crystal; system; theory; remark; result
initially bare Ru(0001), then modified (added O: 1.3 per nm²); recoil ejection of RuO from the surface, kick along the outward normal to the group RuO as a whole with ligands that it shared with its neighbours, which has 9 Ru-Ru and 2 O-Ru bonds to the surface and whose Ru lies 1.09 Å below the highest atom, 0.76 nm² cell at 0 K, one trajectory after a recoil of 10.3 eV; r2SCAN molecular dynamics; -; "potential energy gain after 14.13 fs 1.67 eV; potential energy gain after 28.37 fs 3.31 eV; potential energy gain after 44.06 fs 4.39 eV; potential energy gain after 64.56 fs 5.56 eV; potential energy gain after 88.56 fs 7.03 eV; potential energy gain after 115.56 fs 8.30 eV"
gaseous Hf(SiMe3)Cl3; name: trichloro(trimethylsilyl)hafnium; G0W0@ωB97X-D3(BJ)//ωB97X-D3(BJ); not checked against measurements; "ionization energy of occupied level 7, counted from the highest, degenerate levels grouped 13.8 eV; ionization energy of occupied level 8, counted from the highest, degenerate levels grouped 13.9 eV; ionization energy of occupied level 9, counted from the highest, degenerate levels grouped 14.5 eV; ionization energy of occupied level 10, counted from the highest, degenerate levels grouped 15.6 eV; ionization energy of occupied level 11, counted from the highest, degenerate levels grouped 22.1 eV; ionization energy of occupied level 12, counted from the highest, degenerate levels grouped 22.9 eV"